DFT results

* pre-reaction adduct of WOF4 and CH3C(O)OH on the gas-phase protolysis path yielding WO(CH3C(O)O)F3 + HF, spin-zero state: ωB97X-D3(BJ) scissile W–F bond distance 1.91 Å, MBO(W–F) for the bond broken during the reaction 0.81, scissile H–O bond distance 0.99 Å, MBO(H–O) for the bond broken during the reaction 0.91, W-O internuclear distance for the bond formed in going from reactants to products 2.31 Å, MBO of the W–O bond that forms in the reaction 0.29